First-principles data

HSE06 predicts that the (001) face of chalcopyrite-type zinc silicon phosphide (half a plane of P termination above ZnSi, from the bulk band edges) has an electron affinity (EA) of 4.2 eV.
r²SCAN predicts that the (10-11) surface of Ba3(AsO4)2 (space group R-3m) (ending in half a plane of Ba over Ba and O, from the bulk band edges) has an electron affinity (EA) of -0.3 eV.